Simulation summary

Formula; Case; Functional; Remark; Result
Si(110)-H surface; "reaction Ge2H6(g) + H* → GeH3* + GeH4(g) (exchange with a surface group; the molecule's Ge atom gives one of its own H atoms to the leaving group, and takes the surface's) at a surface Si atom, 1.25 nm² surface cell"; ωB97M-V//r2SCAN+rVV10; not checked against measurements; "binding energy before reaction (negative if bound) -0.30 eV; energy of the separated products relative to the separated reactants -0.09 eV; E_rxn with the gaseous product still adsorbed, relative to the separated reactants -0.30 eV; desorption energy of the gaseous product 0.21 eV"
α-cristobalite SiO2(101) with 4.9 single silanols per nm²; etch step (*O)3SiF + CHF3(g) → (*O)2SiF2 + *OCHF2 (CHF3 breaking the Si-O back bond), 1.63 nm² cell; RPBE//r2SCAN+rVV10; not checked against measurements; "binding energy of the reactant to the surface (negative if bound) 0.07 eV; ΔE (separated reactants → product) 1.29 eV"
clean Si(001)-2×1; "reaction C2H4(g) → C2H4* (addition to dangling bonds; one C atom bonds to each site) at neighbouring atoms of two dimers in one row (bare Ge and bare Ge), 2.36 nm² cell"; r2SCAN+rVV10; not checked against measurements; binding energy before reaction (negative if bound) -0.71 eV
amorphous Si3N4 with 4.3 NH2 and 4.3 NH per nm²; reaction N-H* + HfCl4 → N-HfCl3* + HCl (first ligand exchange), 1.16 nm² surface cell; rev-vdW-DF2//r2SCAN+rVV10; "not checked against measurements; one patch of a glass that a learned potential made"; binding energy before reaction (negative if bound) -1.84 eV
Ge(111) with a monolayer of H (one on each outermost Ge atom); etch step (*Ge)SiH2F + H2O(g) → *GeH + SiH2F(OH)(g) (H2O breaking the last Si-Ge back bond), 1.25 nm² surface cell; r2SCAN+rVV10; not checked against measurements; "binding energy of the reactant to the surface (negative if bound) -0.32 eV; ΔE_rxn with reactants and products at infinite separation -0.75 eV; energy of reaction from infinitely separated reactants to surface-bound products prior to desorption -0.95 eV; desorption energy of the gas-phase product 0.20 eV"
clean InP(110); "reaction H2O(g) → OH* + H* (dissociative adsorption; OH goes to the In atom and H to the P atom) at two top atoms that surface each other across a trough (bare In and bare P), 1.47 nm² cell"; HSE06-D3(BJ)//r2SCAN+rVV10; not checked against measurements; "initial-state adsorption energy ΔE_ads (negative if energetically favourable) -0.93 eV; product energy relative to the isolated reactants -0.14 eV"